First-principles data

α-Si3N4 (P31c), C substituting for N (site 4 of 4), 1 in 16
functional: PBEsol
cell spin magnetic moment: 1 μB
highest spin magnetic moment among all atomic sites: 0.355 μB

InGaAl₄N₆ (P3m1, #156), neutral nitrogen vacancy defect (site 2 of 6), 36 atoms per supercell
functional: PBEsol
remark: doubtful
cell spin magnetic moment: 0.440 μB
highest spin magnetic moment among all atomic sites: 0.027 μB

rock-salt manganese monosulfide, (001) surface plane, 10.2 Å thick layer
functional: PBE
remark: not the ground state
γ_surf: 0.32 J m-2

Si₉C (Imm2, #44)
functional: LDA
remark: doubtful: it includes the strain energy of another functional's geometry
ΔE_f: 0.12 eV atom⁻¹